formula & case & functional & remark & result \\
\hline
a Ga vacancy near the interface of pseudomorphic Al0.25Ga0.75N on GaN(0001) & 6.2 Å into the GaN from interface 1, the Ga face, (0001), of GaN against Al0.25Ga0.75N, at a site bonded to 4 N & HSE06 & one site in one model; the defect moves or rebonds away from this site; this method missed its lab check & isotropic HFCC (14N) of the atom with the largest spin population, charge state +2 66.2 MHz \\
an O vacancy with added N near the interface of amorphous Al2O3 on β-Ga2O3(-201) & 1.1 Å into the amorphous Al2O3 from interface 1 & HSE06 & one site in one model; this method missed its lab check & isotropic HFCC (14N) of the atom with the largest spin population, charge state 0 25.2 MHz \\
Ga-site vacancy close to the interface of Si3N4 on the polar Al0.25Ga0.75N faces & IF 1, metal-face (0001) Al0.25Ga0.75N against Si3N4, depth 3.2 Å in Al0.25Ga0.75N, NN: 4 N & HSE06 & one site in one model; this method missed its lab check & isotropic HFCC (14N) of the atom with the largest spin population, charge state -2 38.1 MHz \\
Ga-site vacancy close to the interface of SiO2 on the polar Al0.25Ga0.75N faces & in Al0.25Ga0.75N, 1.2 Å from interface 2 (Al0.25Ga0.75N (000-1), N face, against SiO2), 4 N neighbours & HSE06 & one site in one model; the defect moves or rebonds away from this site; this method missed its lab check & isotropic HFCC (14N) of the atom with the largest spin population, charge state -1 14.8 MHz \\
V_Ga + 3 H near the Al2SiO5/GaN(0001) interface & 3.5 Å into the GaN from its (0001) gallium-face interface with Al2SiO5 (interface 1) & HSE06 & one site in one model; this method missed its lab check & isotropic HFCC (14N) of the atom with the largest spin population, charge state +1 29.4 MHz \\
O vacancy with 2 N in place of 2 O beside it near the interface of amorphous SiO2 on amorphous InGaZnO4 & depth in a-InGaZnO4 = 0.7 Å, relative to interface 2 & HSE06 & one site in one model; its depth differs with its charge; this method missed its lab check & isotropic HFCC (14N) of the atom with the largest spin population, charge state +2 32.3 MHz \\
N on O's site with added H near the interface of amorphous Al2O3 on bixbyite In2O3(001) & 7.2 Å into the bixbyite In2O3 from interface 1 & HSE06 & one site in one model; the passivant doesn't stay bonded at the defect; its depth differs with its charge; this method missed its lab check & isotropic HFCC (14N) of the atom with the largest spin population, charge state +5 44.2 MHz \\
S vacancy plus N close to the interface between amorphous HfO2 and a MoS2 monolayer & interface 1, 1.5 Å deep in the monolayer MoS2 & HSE06+D3(BJ) & one site in one model; this method missed its lab check & isotropic HFCC (14N) of the atom with the largest spin population, charge state 0 36.9 MHz \\